Simulation summary

compound  symmetry  system  method  remark  top zone-centre optical mode [cm-1]
TiWHfN3  #44  -  PET-OMat-S (machine-learned potential)  without LO-TO splitting  625
V2CN  #123  -0.8% biaxial strain in the (110) plane  PET-OMat-S (machine-learned potential)  without LO-TO splitting  648